First-principles data

When Mo2O2(PO4)(P2O7) [#14] is calculated with r²SCAN+U, the magnetisation is 0.041 T.

We ran DFT (r2SCAN) on ThCo2GeC [#63] and found that its field gradient Vzz (C) is -2.40 ×10²¹ V/m² and its field gradient's asymmetry (C) is 0.36.

We ran DFT (r2SCAN) on YNiRhGa2 [#129] and found that its bulk modulus is 129 GPa.

When CrMnIrSi [#216] is calculated with r²SCAN with spin–orbit coupling, the spin magnetisation is 0.46 T.

We ran DFT (r2SCAN) on Cs3BSe3O12 [#14] and found that its electrons per atom (filled shells, Cs 5p) is 6.0, its band centre from the valence band top (filled shells, Cs 5p) is -5.55 eV, its electrons per atom (filled shells, B 2p) is 1.0, its band centre from the valence band top (filled shells, B 2p) is -6.54 eV, its electrons per atom (filled shells, Se 4p) is 1.5 and its band centre from the valence band top (filled shells, Se 4p) is -5.31 eV.

We ran DFT (r2SCAN) on La2Au3Zn4Ga [#115] and found that its permittivity at 633 nm (ε1) is -8.4 and its permittivity at 633 nm (ε2) is 14.

We ran DFT (r2SCAN) on V2AlC [R3m] and found that its permittivity at 633 nm (ε1) is 8.7 and its permittivity at 633 nm (ε2) is 18.

When Pd6BiSb2 [#189] is calculated with DFT (r2SCAN), the wavelength (dip in reflectance) is 430 nm and the reflectance (dip in reflectance) is 40 %.

We ran DFT (r2SCAN) on ScFe2Ge2 [#57] and found that its electrons per atom (filled shells, Sc 3d) is 2.0, its band centre from the valence band top (filled shells, Sc 3d) is -2.39 eV, its electrons per atom (filled shells, Fe 3d) is 6.9, its band centre from the valence band top (filled shells, Fe 3d) is -2.40 eV, its electrons per atom (filled shells, Ge 4s) is 1.4 and its band centre from the valence band top (filled shells, Ge 4s) is -9.52 eV.

We ran hybrid DFT (HSE06) on LaBi3S6 [#11] and found that its calculated band gap is 2.01 eV.

When marcasite-type iron diphosphide is calculated with DFT (r2SCAN), the bulk over shear modulus is 1.11, the longitudinal sound speed is 8.94 km/s, the transverse sound speed is 5.72 km/s, the mean sound speed is 6.29 km/s, the Debye temperature is 805 K and the minimum lattice thermal conductivity is 2.1 W/(m K).

When C29H28O4 [I-4] is calculated with r²SCAN+rVV10, the energy of formation is -0.12 eV/atom.

When Ti2V3Ni [#166] is calculated with DFT (r2SCAN), the quadrupole coupling size (V) is 4.35 MHz, the highest NQR line (V) is 0.926 MHz, the field gradient Vzz (Ni) is -1.99 ×10²¹ V/m², the field gradient's asymmetry (Ni) is 0.00, the quadrupole coupling size (Ni) is 7.78 MHz and the highest NQR line (Ni) is 3.89 MHz.

We ran DFT (r2SCAN) on ScUS3 [#63] and found that its field gradient Vzz (Sc) is -1.18 ×10²¹ V/m², its field gradient's asymmetry (Sc) is 0.21, its quadrupole coupling size (Sc) is 6.29 MHz and its highest NQR line (Sc) is 1.34 MHz.

We ran r²SCAN+rVV10 on Sb2P4O13 [C2/c] and found that its gap slope with pressure is 34.1 meV/GPa, its calculated gap slope with log volume is -1.36 eV, its calculated least direct gap slope with log volume is -1.67 eV and its hydrostatic bulk modulus is 39.9 GPa.

We ran DFT (r2SCAN) on Th2Ta6O19 [#193] and found that its mean electron mass is 2.20 m_e.

We ran r²SCAN+rVV10 on Y8GaGe3Te4 [#166] and found that its plasma frequency is 1.89 eV, its rms Fermi velocity is 2.98 ×10⁵ m/s, its resistivity times mean free path is 44.0 ×10⁻¹⁶ Ω m², its lowest plasma frequency is 1.46 eV, its highest plasma frequency is 2.08 eV and its resistivity times mean free path along best axis is 36.9 ×10⁻¹⁶ Ω m².

When NaPb2PuCl8 [#10] is calculated with r²SCAN+U, the calculated band gap is 2.02 eV.

We ran r²SCAN+U on RbCaNpCl6 [#163] and found that its other spins edge below the valence band top is 2.30 eV and its other spins edge above the conduction band bottom is 0.84 eV.

We ran r²SCAN+U on Li2MnSn3O8 [#166] and found that its hole mass (in the ab plane) is 16 m_e.

When Ba3Zn3Ga [#12] is calculated with DFT (r2SCAN), the electrons per atom (filled shells, Ga 4p) is 3.5 and the band centre from the Fermi level (filled shells, Ga 4p) is -1.74 eV.

When Hf4AuC2Sb [#187] is calculated with DFT (r2SCAN), the electrons per atom (filled shells, Hf 5d) is 3.0, the band centre from the Fermi level (filled shells, Hf 5d) is -3.21 eV, the electrons per atom (filled shells, Au 5d) is 9.5, the band centre from the Fermi level (filled shells, Au 5d) is -4.88 eV, the electrons per atom (filled shells, C 2p) is 3.3 and the band centre from the Fermi level (filled shells, C 2p) is -3.73 eV.

When Sr3Cr2O8 [#5] is calculated with r²SCAN+U, the mean electron mass is 7.30 m_e.

We ran r²SCAN+rVV10 shifted to the HSE06 gap on C8H8ClNO [Cc] and found that its refractive index at 589 nm (at 37° from c) is 1.67, its refractive index at 589 nm (along b) is 1.81 and its refractive index at 589 nm (at 45° from a) is 1.92.